[LAK on r2SCAN geometries] amorphous ternary oxide containing indium and zinc in a mole ratio of 1 to 3, O atom (neighbours Zn at 1.86 Å (which has 3 O), Zn at 1.95 Å (4 O), Zn at 2.02 Å (4 O), Zn at 2.12 Å (5 O); 2.69 Å from the defect) at an O vacancy (charge +2; the missing O was bonded to 1 In and 3 Zn; nearest metals Zn at 2.2 Å, Zn at 2.4 Å, Zn at 2.4 Å, In at 2.6 Å and Zn at 3.1 Å) (remark: such values missed their lab check; a learned potential made the glass): nuclear quadrupole coupling constant C_Q of ¹⁷O = 3.32 MHz, quadrupolar asymmetry parameter η_Q = 0.74
[DD-RSH-CAM] rutile SnO2 (P42/mnm, #136), K_Sn: emission FWHM at 300 K for electron capture in charge state +1 = 0.69 eV
[HSE06 hybrid DFT] interstitial fluorine in amorphous indium gallium oxide (In:Ga = 1:5) (remark: a learned potential made the glass; not checked against measurements; a lower hop is often missed; one hop doesn't show how mobile it is): site-to-site standard deviation of the lowest single-hop migration barrier of F in charge state -1 = 0.47 eV
[HISS] m-ZrO2, Mg_Zr, overall spin moment 1 μB when the defect charge is -1, 0 μB when it is -2 (remark: one charge is never the lowest (negative U); this method missed its lab check): (2-/-) charge transition level above the VBM = 1.63 eV, (2-/-) charge transition level below the CBM = 4.50 eV
[DD-RSH-CAM] tetragonal GeSi3 (P-4m2, #115), Ta_Ge, alloy with an ordered atomic arrangement (remark: spin-orbit coupling matters here, and is left out; less sure for a partly filled d or f shell; this method missed its lab check): (-/0) charge transition level below the CBM = 0.26 eV
[r2SCAN meta-GGA] amorphous In2O3, H atom (of a hydroxyl; nearest O at 0.983 and 1.76 Å; its O has In at 2.34 Å (which has 6 O), In at 2.37 Å (6 O), In at 2.38 Å (5 O), In at 2.48 Å (6 O)) at interstitial H (charge -1; as a hydroxyl; nearest metals In at 2.4 Å, In at 2.6 Å, In at 2.6 Å, In at 2.9 Å and In at 2.9 Å) (remark: such values missed their lab check, which had only other elements; a learned potential made the glass; it may ionize in a larger cell; metals trap two of the electrons, and in HSE06 such forms are almost never as stable as charge +1; includes a lasting rearrangement of the glass): electric quadrupole coupling constant C_Q of the ²H nucleus = 0.234 MHz, quadrupolar asymmetry parameter η_Q = 0.01
[r2SCAN meta-GGA] cubic RuAl (Pm-3m, #221), vacancy-mediated migration of yttrium, Ru-site substitutional–vacancy pair, vacancy also on the Ru site (remark: this method missed its lab check; an upper bound): extrinsic diffusion activation energy (fixed vacancy concentration) = 1.93 eV
[ωB97M-V//ωB97X-D3(BJ)] gaseous PtCl(PMe3), name: chloro(trimethylphosphine)platinum (remark: not checked against measurements): AEA = 2.13 eV
[DFT-LDA] tetragonal P42/nmc Hf0.5Zr0.5O2 co-doped with Al on 6.25% of cation sites and Cl on 3.12% of anion sites, σ = 0, single SQS configuration, Hf15Zr15Al2O62Cl2 (remark: the same calculation in r2SCAN+rVV10 missed its lab check): total energy difference with respect to the polar Pca2_1 polymorph = 20.5 meV per formula unit
[harmonic transition-state theory on r2SCAN+rVV10//rev-vdW-DF2] reaction HfCp2Cl2* + SiH3* → HfCp2Cl* + SiH3Cl* on Si-terminated HfSi(210) (axes b < c < a) (remark: the same calculation in rev-vdW-DF2 missed its lab check on barriers; only an estimate, as no saddle converged): base-10 logarithm of the per-site forward rate constant in s⁻¹ at 200 °C and unit coverages = -2.2, base-10 logarithm of the per-site forward rate constant in s⁻¹ at 300 °C and unit coverages = 0.2, base-10 logarithm of the per-site forward rate constant in s⁻¹ at 400 °C and unit coverages = 2.0, log10 of the site-normalized backward rate constant in s⁻¹ at unit coverages, 300 °C = 5.0
[rev-vdW-DF2//r2SCAN+rVV10] clean InN(10-10), reaction GeH4(g) → GeH3* + H* (dissociative adsorption; GeH3 goes to the N atom and H to the In atom) at two top atoms that face each other across a trough (bare In and bare N), 1.61 nm² cell (remark: not checked against measurements): adsorption energy of the reactant before it reacts (negative values mean binding) = -0.37 eV, overall reaction energy, from the separated reactants to the product = -1.28 eV
[DFT (PBEsol)] perovskite BaTiO3 with 2 Ba replaced by Na and 2 Ti by Nb in a supercell of 8 formula units, monoclinic Cm, one special quasirandom structure, stress-free, pseudocubic axes a ≤ b ≤ c (remark: not checked against measurements; the cell is polar, so this may be a frozen ferroelectric's response; includes local shifts around the defects): formal-charge ionic polarization = 21.3 μC/cm²
[HSE06 hybrid DFT] wurtzite GaN, Fe_Ga-B_Ga complex, most favourable atomic arrangement for each defect charge (remark: not checked against measurements): relaxation volume in charge state 0 = -12.6 Å^3, strain derivative of the formation energy in charge state 0 under tensile biaxial strain in the (001) plane = 230 meV/%, dE_f/dε for uniaxial stress ∥ [100] (ε > 0 in tension, q = 0, min. over orientations) = 68 meV/%, rate of change of the formation energy with uniaxial-stress tensile strain along [100], q = 0, highest value over orientations = 83 meV/%
[RPBE//rev-vdW-DF2] elementary step H2O2* → OOH* + H* on EtCp-covered Mo(110) (2.3 EtCp nm⁻²), surface cell area 1.75 nm² (remark: an adsorbed state may be short-lived; only an estimate, as no saddle converged): E_TS − E_IS, with the adsorbed reactant as initial state = 0.33 eV
[ωB97X-D3(BJ)] the transition state of the gas-phase protolysis Pt(CH3)2(cod) + PH3 → Pt(CH3)(PH2)(cod) + CH4, singlet path, step 2 of 2; cod: 1,5-cyclooctadiene: H-C bond distance (bond that forms during the reaction) = 1.55 Å, Mayer bond order of the new H–C bond made by the reaction = 0.39
[optB86b-vdW on r2SCAN geometries] RhAl (Pm-3m), La migration by the vacancy mechanism, on Rh's site, paired with a vacancy of Rh (remark: not checked against measurements; may not be converged with the cell's size; the host rearranges differently round the pair and the lone vacancy): impurity–vacancy binding energy (positive if attractive) = 0.60 eV
[HSE06 on r2SCAN geometries] InGaZnO4 with an amorphous structure, O atom (bonded to 1 In, 1 Ga and 1 Zn; 3.82 Å from the defect) at an O vacancy holding one H (charge -1; as H on metal; the missing O was bonded to 3 In and 1 Zn; nearest metals In at 2.1 Å, In at 2.1 Å, In at 2.4 Å, Zn at 2.4 Å and Zn at 3.0 Å) (remark: such values missed their lab check; a learned potential made the glass; it may ionize in a larger cell; metals trap two of the electrons, and in HSE06 such forms are almost never as stable as charge +1): nuclear quadrupole coupling constant C_Q of ¹⁷O = -3.76 MHz
[RPBE//rev-vdW-DF2] CHCHCHCCHCH* + O* -> CHCHCCHCHC* + OH* on Rh (100): ΔE‡ from the separately adsorbed reactants = 0.65 eV
[rev-vdW-DF2] breakdown of Al(CH3)Cl2 already adsorbed on cobalt (0001) into AlCl2* and CH3* (remark: this method missed its lab check; a bond is so stretched that an adsorbate may be little more than its pieces; the barrier may be far too high, as the path may not begin at the reactant's lowest pose; no saddle, as the path falls straight to the products): forward barrier on the proposed reaction coordinate, measured from the adsorbed reactant = 0.34 eV
[HSE06-D3(BJ) on r2SCAN+rVV10 geometries] heterobilayer of antiparallel GaSe-type AlSe stacked on HfSe2 in the AbC BaaB configuration, site order bottom to top, uppercase = anion, coherently strained layers (remark: not checked against measurements; sensitive to the layer spacing, which this method didn't relax): energy relative to AbC AccA stacking = 14.71 meV per unit cell
[HSE06 hybrid DFT] beta-Ga2O3 (C2/m, #12), Sn_Ga-Li_Ga complex, charge 0, spin 1/2, on the Ga site with 6 O at a mean 2.00 Å and the Ga site with 6 O at a mean 2.00 Å, about C1 symmetry, nucleus: O with 2 Ga at 1.90 to 2.05 Å and 1 Li at 2.15 Å, with the most spin: isotropic ¹⁷O hyperfine constant A_iso = -50.5 MHz, uniaxial hyperfine constant b of the oxygen-17 nucleus (A∥ = a + 2b) = -132 MHz, ¹⁷O quadrupole coupling constant = -14.4 MHz, electric field gradient asymmetry parameter = 0.50, atomic spin population (Voronoi partitioning) = 0.896 electrons, s-orbital spin population in the atom's PAW sphere = 0.013 electrons
[r2SCAN meta-GGA] CaO (Fm-3m), in shear on (110) along [1-10], other stresses relaxed: length of the most stretched Ca–O bond at 0% shear strain = 2.396 Å, length of the most stretched Ca–O bond at 1.4% shear strain = 2.413 Å, length of the most stretched Ca–O bond at 3.5% shear strain = 2.441 Å, length of the most stretched Ca–O bond at 7% shear strain = 2.492 Å, length of the most stretched Ca–O bond at 10.5% shear strain = 2.549 Å
[transition-state theory with Eckart tunneling on PW6B95-D3(BJ)//ωB97X-D3(BJ) (ωB97X-V for some structures)] gas-phase protolysis Ru(Me-amd)2(CO)2 + (CH3)3CNH2 → Ru((CH3)3CNH)(Me-amd)(CO)2 + HMe-amd, HMe-amd: N,N'-dimethylacetamidine, Me-amd: N,N'-dimethylacetamidinate (remark: the same calculation in ωB97M-V missed its lab check on rates; in ωB97M-V at 300 °C it's limited by the products' separation, so only an upper bound; overstated, as the saddle lies below the reactants; a second search found a slower path, over a saddle): log₁₀ of the second-order rate constant (cm³ molecule⁻¹ s⁻¹) in the infinite-pressure limit at 100 °C = -23.6, log₁₀ of the second-order rate constant (cm³ molecule⁻¹ s⁻¹) in the infinite-pressure limit at 200 °C = -20.3, log₁₀ of the second-order rate constant (cm³ molecule⁻¹ s⁻¹) in the infinite-pressure limit at 300 °C = -18.2, log₁₀ of the second-order rate constant (cm³ molecule⁻¹ s⁻¹) in the infinite-pressure limit at 400 °C = -16.7
[r2SCAN on HSE06 geometries] zircon-type HfSiO4, Si_Hf-N_O complex, charge -2, spin 1/2, about C1 symmetry, nucleus: Si with 1 N at 1.68 Å and 2 O at 1.77 to 1.79 Å, part of the defect and with the most spin (remark: the isotropic part lacks core polarization): ²⁹Si isotropic hyperfine coupling constant = -2089 MHz, A_dip(²⁹Si) (A∥ = A_iso + 2A_dip) = -58.9 MHz
[r2SCAN+rVV10] SiO2(101) (α-cristobalite, 4.9 Cl/nm²), etch step (*O)2SiCl2 + HCl(g) + H2O(g) → (*O)SiCl3 + *OH + H2O(g) (HCl breaking the Si-O back bond, with H2O as the proton's relay; once the site has reacted with 1 HCl), 1.63 nm² surface cell (remark: not checked against measurements; a better way to the gas may need less): energy required to desorb the volatile reaction product = 0.60 eV
[ωB97M-V//r2SCAN+rVV10] beta-ZrF4 (100), reaction Zr(acnac)2* + 2 F* → Zr vacancy + ZrF2(acnac)2(g) (acnac = 4-iminopent-2-en-2-olate) at a top Zr atom (originally bonded to 6 F), 1.54 nm² surface cell (remark: not checked against measurements; a state may be metastable; crowded by its periodic images): energy change on desorption of the etch product = 4.16 eV
[ωB97X-D3(BJ)] the reactant complex of the gas-phase ligand exchange RuCl2(CO)3 + SiH3N(CH3)2 → Ru(N(CH3)2)Cl(CO)3 + SiH3Cl, singlet: ΔS(298 K, 1 bar) relative to separated reactants = -214.5 J/(mol K), sum of Hirshfeld charges on the atoms of the first reactant = -0.11 e
[LAK ΔSCF on r2SCAN geometries] amorphous ternary oxide containing indium and zinc in a mole ratio of 1 to 2, Zn atom (neighbours O at 1.88, 1.91, 2.02 and 2.41 Å; nearest metal Zn at 2.77 Å; 2.28 Å from the defect) at an O vacancy (charge +2; the missing O was bonded to 2 In and 2 Zn; nearest metals Zn at 2.3 Å, Zn at 2.3 Å, In at 2.7 Å, In at 3.0 Å and Zn at 3.0 Å) (remark: not checked against measurements; a learned potential made the glass; without the cell's charged background, about 0.2 eV higher per unit of positive charge): Zn 2p chemical shift in binding energy, referenced to the average of all Zn sites in the defect-free film = 0.59 eV
[PW6B95-D3(BJ)//ωB97X-D3(BJ)] vapor-phase ligand metathesis of Sc(C2H5)Br2 with Zn(C2H5)2 giving Sc(C2H5)2Br and Zn(C2H5)Br (remark: not checked against measurements): enthalpy change of the reaction at 298 K = 46.8 kJ/mol
[HSE06 hybrid DFT] Si vacancy near the interface of SiO2 on the polar faces of 4H-SiC (model 3), 3.2 Å into 4H-SiC from interface 1 (Si face, (0001), 4H-SiC/SiO2), site bonded to 4 C (remark: one site in one model; the defect moves or rebonds away from this site): net spin moment, q = +2 = 0.00 Bohr magnetons, d_min(C–C) across the vacancy, q = +2 = 1.50 Å
[HSE06 on r2SCAN geometries] amorphous ternary oxide containing gallium and zinc in a mole ratio of 1 to 5, O atom (bonded to 1 Ga and 3 Zn; 3.26 Å from the defect) at interstitial H (charge +1; as a hydroxyl; nearest metals Zn at 2.4 Å, Ga at 2.5 Å, Zn at 2.6 Å, Ga at 2.6 Å and Zn at 2.8 Å) (remark: such values missed their lab check; a learned potential made the glass): nuclear quadrupole coupling constant C_Q of ¹⁷O = 2.70 MHz
[RPBE//rev-vdW-DF2] the reaction HCOOH* → COOH* + H* on Ru(10-15) precovered with 5.9 C2H5 per nm², 1.35 nm² cell (remark: the layer rearranges into a lower form than its reference; the layer rearranges into a higher form than its reference, and a lower one may exist; the layer has a lower arrangement that the search missed; the search may have missed a lower arrangement of the layer): reverse activation barrier from the separately adsorbed products = 1.62 eV